Computed values

r²SCAN with HSE06 band edges predicts that V_Se in SeZn (at the allowed chemical potentials that minimize its formation energy) (remark: further charges may be stable) has a defect formation energy of the +2 charge state for EF at the valence band edge of -0.47 eV, a defect formation energy of the 0 charge state for EF at the valence band edge of 2.25 eV, a defect formation energy of the -1 charge state for EF at the valence band edge of 4.63 eV, a defect formation energy of the -2 charge state for EF at the valence band edge of 6.82 eV and a defect formation energy of the -3 charge state for EF at the valence band edge of 10.22 eV.

r²SCAN with HSE06 band edges predicts that V_O in Ca2O7Sb2 [Imma] (8h position, fractional coordinates 0, 0.09, 0.27, optimal growth conditions for forming this defect) (remark: further charges may be stable) has a defect formation energy with EF halfway between the VBM and CBM of 0.42 eV.

r²SCAN gives neutral V_La in CrLa2O6 [C2/c] (lanthanum-rich environment) a defect formation energy of 12.7 eV.

r²SCAN gives N migration by the interstitial mechanism in CdTe (zinc-blende, charge 0, unpaired electrons: 1) (remark: The search reached its limit of time before it had tried every likely hop, so a lower path is likelier than usual; this method missed its lab check) a migration energy Em for 3D transport of 0.88 eV.

r²SCAN predicts that the (001) facet of ordered Ag2Te0.5Se2.5 [I4/m] (top layer Ag4TeSe5, then Ag4TeSe5) has a surface energy of 0.3 J/m^2.

r²SCAN+rVV10 gives a random solid solution of InSb0.111P0.889 [F-43m] an atomic volume of 26 A^3/atom.

r²SCAN gives a neutral P vacancy in Ba2NiCuP2 [P-6m2] (site 1d at 1/3 2/3 0.5, P-rich) a defect formation energy without geometry optimisation of 3.74 eV and a change in total magnetic moment of 0.0 Bohr magnetons.

r²SCAN gives a neutral Mg vacancy in Mg2CrTaN4 [P2/m] (site 1e at 0.5 0.5 0, Mg-rich) a defect formation energy of 4.3 eV.